{"formula": "CH3C(C)CC(CH)CH3 adsorbed on the Ru (10-11) facet", "xc": "optB88-vdW//rev-vdW-DF2", "remark": "the same calculation in rev-vdW-DF2 missed its lab check", "formation energy (against CH4(g) and H2(g)) [eV]": 4.96}